amorphous InGaZnO4, O atom (bonded to 2 In, 1 Ga and 1 Zn; 3.30 Å from the defect) at an O vacancy holding one H (charge -1; as H on metal; the missing O was bonded to 1 Ga and 3 Zn; nearest metals Zn at 1.8 Å, Zn at 1.9 Å, Zn at 2.0 Å, Ga at 3.0 Å and In at 3.3 Å) / r²SCAN (remark: such values missed their lab check; a learned potential made the glass; it may ionize in a larger cell; metals trap two of the electrons, and in HSE06 such forms are almost never as stable as charge +1) / ¹⁷O QCC (C_Q): 1.56 MHz / ηQ: 0.71